Calculated properties

compound, space group, system, method, result
CrPd5P, No. 123, -, MACE-MPA-0 (machine-learned potential), cell volume per atom 15.3 A^3/atom
D022 VPt3, -, "AFM, alternating (101) planes", r2SCAN, calculated energy band gap 0.00 eV